Simulation summary

When intermetallic TaPd6Zn in No. 123 (9 GPa) is calculated with HSE06, the calculated bandgap is 0.00 eV. We ran SevenNet-l3i5 (machine-learned potential) on intermetallic Nb3Cr in No. 123 and found that its formation enthalpy is 0.07 eV atom⁻¹. When Cu3AlS4 (copper aluminum sulfide) in No. 121 is calculated with BLYP (remark: doubtful: the average over energy may be far from the value at the Fermi level itself, and can even change the other way), the near-Fermi-level density of states (DOS, window half-width ≈ 0.2 eV) is 0.693 states/eV per atom. When Br4KOOs in No. 12 (uniaxial strain ε = -2.4% along [001]) is calculated with r2SCAN+D3(BJ), the cell length a is 13.09 Å, the b lattice parameter is 3.709 Å, the lattice parameter c is 7.506 Å, the density ρ is 5.388 g/cc, the average nearest-neighbour interatomic distance is 2.427 Å and the minimum distance from Br to its nearest neighbors is 2.496 Å. We ran r²SCAN on SrFeCr2O8 in P-3m1 (+1% uniaxial strain along [11-20]) and found that its cell length a is 5.396 Å, its lattice parameter c is 6.740 Å, its density ρ is 3.640 g/cc, its average nearest-neighbour interatomic distance is 1.756 Å, its minimum distance from O to its nearest neighbors is 1.621 Å and its maximum distance from O to its first-shell neighbors is 1.666 Å. We ran PBEsol+DMFT on BaCr2O5 in Pmmn (+4.5% uniaxial strain along [001]) and found that its largest persistent d-electron local moment in the paramagnet is 1.922 Bohr magnetons and its max. instantaneous d moment is 2.288 Bohr magnetons. We ran PET-OMAD-S (machine-learned potential) on MgHg3S4 (magnesium mercury sulfide) in No. 160 and found that its formation enthalpy is -0.49 eV atom⁻¹. When L12 Ir3Ti (8 GPa) is calculated with WC, the calculated bandgap is 0.00 eV.